DFT results

We ran HSE06 on interstitial vanadium (V, which isn't a vacancy) in diamond-cubic Ge (Fd-3m) (at the measured lattice, charge +1, spin 2, about Td symmetry, nucleus: Ge with 4 Ge at 2.44 to 2.45 Å, 6.19 Å from the atom with the most spin, mean of 12 alike) (remark: a mean over unlike nuclei or directions) and found that its net spin on the atom (in its Voronoi cell) is 0.004 electrons and its net p spin on the atom (in its PAW sphere) is 0.001 electrons.

When the Mg_Ga–V_P complex in GaP (charge +1, spin 1/2, about C3v symmetry, nucleus: Ga with 4 P at 2.36 to 2.39 Å, 3.66 Å from the atom with the most spin, mean of 6 alike) is calculated with DD-PBE0 on HSE06 geometries (remark: this charge is never the stable one), the net spin on the atom (in its Voronoi cell) is 0.007 electrons.

When Ta on Si's site in zinc-blende SiGe (F-43m) (an ordered alloy, charge -1, spin 1, about Td symmetry, nucleus: Si with 4 Ge at 2.39 to 2.40 Å, 3.96 Å from the atom with the most spin, mean of 12 alike) is calculated with HSE06, the net spin on the atom (in its Voronoi cell) is 0.017 electrons, the net s spin on the atom (in its PAW sphere) is 0.006 electrons and the net p spin on the atom (in its PAW sphere) is 0.005 electrons.

We ran DD-PBE0 on HSE06 geometries on an Ir_i center in beta-Si3N4 (charge 0, spin 1/2, about C1 symmetry, nucleus: Ir with 3 N at 2.23 to 2.43 Å and 1 Si at 2.34 Å, part of the defect and with the most spin) and found that its net spin on the atom (in its Voronoi cell) is 0.801 electrons.

We ran HSE06 on the Ca_Hf–Li_i complex in monoclinic HfO2 (P2_1/c) (charge 0, spin 1/2, about C1 symmetry, nucleus: Hf with 7 O at 2.04 to 2.24 Å, 3.43 Å from the atom with the most spin) (remark: this charge is never the stable one) and found that its net spin on the atom (in its Voronoi cell) is -0.004 electrons and its net d spin on the atom (in its PAW sphere) is -0.004 electrons.

We ran DD-PBE0 on HSE06 geometries on Sc on Zr's site next to Ta on Zr's site in monoclinic ZrO2 (P21/c) (charge +1, spin 1/2, about C1 symmetry, nucleus: Sc with 7 O at 2.06 to 2.27 Å, part of the defect, 2.14 Å from the atom with the most spin) and found that its net spin on the atom (in its Voronoi cell) is -0.011 electrons.

When the F_O–F_O complex in rutile TiO2 (P4_2/mnm) (charge 0, spin 1, about C2 symmetry, nucleus: Ti with 6 O at 1.91 to 2.00 Å, 3.56 Å from the atom with the most spin, mean of 2 alike) is calculated with HSE06, the net spin on the atom (in its Voronoi cell) is 0.016 electrons, the net s spin on the atom (in its PAW sphere) is 0.001 electrons, the net p spin on the atom (in its PAW sphere) is 0.001 electrons and the net d spin on the atom (in its PAW sphere) is 0.017 electrons.

We ran r2SCAN on HSE06 geometries on a C antisite on the Si site paired with a vanadium-for-Si substitution in 4H-SiC (P6_3mc) (4H polytype, charge 0, spin 1/2, on the quasi-cubic site of Si and the quasi-cubic site of Si, about C1 symmetry, nucleus: C with 1 C at 1.62 Å, 2 Si at 1.93 to 1.94 Å and 1 V at 1.99 Å, 1.99 Å from the atom with the most spin) and found that its net spin on the atom (in its Voronoi cell) is -0.022 electrons.

When the Hf_Al–Hf_Al complex in corundum (Al2O3) (charge +1, spin 1/2, about D3 symmetry, nucleus: Hf with 6 O at 2.01 to 2.15 Å, part of the defect and with the most spin, mean of 2 alike) is calculated with HSE06, the net spin on the atom (in its Voronoi cell) is 0.337 electrons, the net s spin on the atom (in its PAW sphere) is 0.003 electrons, the net p spin on the atom (in its PAW sphere) is 0.002 electrons and the net d spin on the atom (in its PAW sphere) is 0.320 electrons.

When N on P's site next to a vacancy of P in zinc-blende InP (F-43m) (charge 0, spin 1/2, about C1 symmetry, nucleus: In with 1 N at 2.23 Å and 3 P at 2.58 to 2.59 Å, 3.72 Å from the atom with the most spin) is calculated with PBEsol on HSE06 geometries (remark: this charge is never the stable one), the net spin on the atom (in its Voronoi cell) is 0.021 electrons.

When the O_As–Sn_Ga complex in GaAs (charge +1, spin 1/2, about C3v symmetry, nucleus: Ga with 4 As at 2.45 to 2.46 Å, 8.11 Å from the atom with the most spin, mean of 3 alike) is calculated with r2SCAN on HSE06 geometries (remark: this charge is never the stable one), the net spin on the atom (in its Voronoi cell) is 0.006 electrons.

We ran PBEsol on HSE06 geometries on La on Hf's site next to a vacancy of O in HfZrO4 (Pc) (polar orthorhombic phase, Hf and Zr in alternate (001) planes, charge -2, spin 1/2, on the O site with 2 Hf and 1 Zr at a mean 2.11 Å, about C1 symmetry, nucleus: La with 7 O at 2.33 to 2.89 Å, part of the defect, 3.53 Å from the atom with the most spin) and found that its net spin on the atom (in its Voronoi cell) is 0.112 electrons.

We ran PBEsol on HSE06 geometries on the B_Al–S_N complex in AlN (charge 0, spin 1/2, about Cs symmetry, nucleus: Al with 4 N at 1.90 to 1.93 Å, 3.12 Å from the atom with the most spin, mean of 2 alike) (remark: this charge is never the stable one) and found that its net spin on the atom (in its Voronoi cell) is 0.017 electrons.

We ran r2SCAN on HSE06 geometries on a W_Si center in Si (charge -1, spin 1/2, about D2d symmetry, nucleus: Si with 4 Si at 2.35 to 2.36 Å, 3.88 Å from the atom with the most spin, mean of 8 alike) and found that its net spin on the atom (in its Voronoi cell) is 0.006 electrons.

We ran r2SCAN on HSE06 geometries on Ga on Sn's site next to Zn on Sn's site in rutile SnO2 (P42/mnm) (charge -2, spin 1/2, about Cs symmetry, nucleus: Sn with 6 O at 2.01 to 2.09 Å, 4.74 Å from the atom with the most spin) and found that its net spin on the atom (in its Voronoi cell) is -0.001 electrons.

We ran PBEsol on HSE06 geometries on Sc on Mg's site in MgO (Fm-3m) (charge 0, spin 1/2, about D4h symmetry, nucleus: Sc with 6 O at 2.14 to 2.21 Å, part of the defect and with the most spin) (remark: not a gapped ground state in this method) and found that its net spin on the atom (in its Voronoi cell) is 0.403 electrons.

When the C_O–S_O complex in low quartz (SiO2) (charge +1, spin 1/2, about C1 symmetry, nucleus: Si with 3 O at 1.61 Å and 1 C at 1.86 Å, 1.86 Å from the atom with the most spin) is calculated with r2SCAN on HSE06 geometries, the net spin on the atom (in its Voronoi cell) is 0.002 electrons.

When a Mo_Ge center in rutile GeO2 (P4_2/mnm) (charge +1, spin 1/2, about D2h symmetry, nucleus: Ge with 6 O at 1.85 to 1.92 Å, 2.94 Å from the atom with the most spin, mean of 2 alike) is calculated with r2SCAN on HSE06 geometries, the net spin on the atom (in its Voronoi cell) is 0.019 electrons.

We ran HSE06 on the In_Ga–Mn_Ga complex in GaN (charge 0, spin 2, about Cs symmetry, nucleus: Mn with 4 N at 1.92 to 2.03 Å, part of the defect and with the most spin) and found that its net spin on the atom (in its Voronoi cell) is 3.798 electrons, its net s spin on the atom (in its PAW sphere) is 0.025 electrons, its net p spin on the atom (in its PAW sphere) is 0.055 electrons and its net d spin on the atom (in its PAW sphere) is 3.629 electrons.

We ran DD-PBE0 on HSE06 geometries on an Al_Y center in cubic Y2O3 (charge +1, spin 1/2, on the Y site with 6 O at a mean 2.28 Å, about C1 symmetry, nucleus: Y with 6 O at 2.23 to 2.39 Å, 2.23 Å from the atom with the most spin) and found that its net spin on the atom (in its Voronoi cell) is -0.014 electrons.

We ran PBEsol on HSE06 geometries on F on O's site next to Hf on La's site in hexagonal La2O3 (P-3m1) (charge -1, spin 1/2, on the O site with 6 La at a mean 2.73 Å, about C1 symmetry, nucleus: F with 5 La at 2.59 to 2.95 Å and 2 O at 2.92 to 2.97 Å, part of the defect, 2.76 Å from the atom with the most spin) (remark: the cell is far too small for this state) and found that its net spin on the atom (in its Voronoi cell) is 0.002 electrons.

When the Mg_B–Mg_B complex in hexagonal BN (at the measured lattice, charge -1, spin 1/2, about C1 symmetry, nucleus: Mg with 4 N at 1.92 to 2.27 Å, part of the defect, 1.92 Å from the atom with the most spin) is calculated with r2SCAN on HSE06 geometries (remark: this charge is never the stable one), the net spin on the atom (in its Voronoi cell) is 0.013 electrons.

We ran PBEsol on HSE06 geometries on Li on Ga's site in β-Ga2O3 (C2/m) (charge +1, spin 3/2, on the Ga site with 4 O at a mean 1.84 Å, about Cs symmetry, nucleus: Ga with 4 O at 1.82 to 1.89 Å, 3.54 Å from the atom with the most spin, mean of 2 alike) (remark: the ground state is unsure) and found that its net spin on the atom (in its Voronoi cell) is -0.004 electrons.